DFT results

crystal  space group  case  method  remark  result
ordered inverse spinel zinc orthostannate  P4_122, no. 91  Ca at the Sn position  hybrid DFT (HSE06)  -  distance from the Ca atom to its nearest neighbour, O (charge -2) 2.21 Å; displacement of the Ca atom from the lattice site (charge -2) 0.08 Å
α-Al2O3  R-3c  Ca on Al's site  hybrid DFT (HSE06)  -  distance from the Ca atom to its nearest neighbour, O (charge +1) 2.08 Å; displacement of the Ca atom from the lattice site (charge +1) 0.31 Å; distance from the Ca atom to its nearest neighbour, O (charge 0) 2.07 Å; displacement of the Ca atom from the lattice site (charge 0) 0.30 Å; distance from the Ca atom to its nearest neighbour, O (charge -1) 2.06 Å; displacement of the Ca atom from the lattice site (charge -1) 0.26 Å
indium gallium zinc oxide (ZnInGaO4)  R3m, no. 160  Ca at the Zn position  DFT (r2SCAN)  this charge state isn't settled  distance from the Ca atom to its nearest neighbour, O (charge 0) 2.16 Å; displacement of the Ca atom from the lattice site (charge 0) 0.01 Å
zirconia (ZrO2)  Pca2_1, no. 29  Ca at the Zr position  DD-RSH-CAM  -  distance from the Ca atom to its nearest neighbour, O (charge 0) 2.12 Å; displacement of the Ca atom from the lattice site (charge 0) 0.23 Å; distance from the Ca atom to its nearest neighbour, O (charge -2) 2.21 Å; displacement of the Ca atom from the lattice site (charge -2) 0.06 Å
tetragonal hafnium oxide  -  Ca at the Hf position  hybrid DFT (HSE06)  -  distance from the Ca atom to its nearest neighbour, O (charge 0) 2.24 Å; displacement of the Ca atom from the lattice site (charge 0) 0.05 Å; distance from the Ca atom to its nearest neighbour, O (charge -2) 2.28 Å; displacement of the Ca atom from the lattice site (charge -2) 0.02 Å